Calculated properties

Crystal	Symmetry	Functional	Remark	E_f [eV/atom]
Rh₅Pt	P4/mmm	HSE	doubtful: it includes the strain energy of another functional's geometry	0.0